We ran PBEsol + non-self-consistent spin-orbit coupling on rescaled r2SCAN geometries on hafnium(III) nitride (HfN) [Fm-3m] and found that its bulk DOS at the Fermi level is 0.295 states/(eV atom).